First-principles data

crystal & system & method & remark & normal component of the electric field within the film (negative if directed against the polarisation) [MV/cm] \\
\hline
zero-bias junction of FE Hf0.5Zr0.5O2(001) (Pca2_1) with Ti-terminated TiN(111) on both sides & 8 cation planes thick, ordered alloy, rock-salt TiN strained to fit the film, abrupt single-domain model, polarization counted from cubic fluorite, with Mo in place of the metal of the electrode's first plane at its top interface, polarized toward the top interface & PBEsol on r²SCAN+rVV10 geometries & not checked against measurements & 5.1 \\
wurtzite Al0.67Sc0.33N(0001) film sandwiched between Ti-terminated TiN(111) electrodes under short-circuit conditions & 8 cation planes thick, ordered alloy with zigzag chains of the rarer cation, rock-salt TiN strained to fit the film, single domain, with Al in place of the metal of the electrode's first plane at its top interface, polarized away from the top interface & r²SCAN+rVV10 & not checked against measurements; the electrode is strained by up to 5.6%; an interface reacted & 6.5 \\
short-circuited Mo(110)/Hf0.5Zr0.5O2(001)/Mo(110) capacitor with a polar Pca2_1 film & 8 cation planes thick, ordered alloy, bcc Mo strained to fit the film, abrupt single-domain model, polarization counted from cubic fluorite, with Sr in place of all the outermost cations and 1 O removed for each outermost cation at its top interface, polarized toward the top interface & TASK on r²SCAN+rVV10 geometries & not checked against measurements; the film became distorted at an interface & 3.3 \\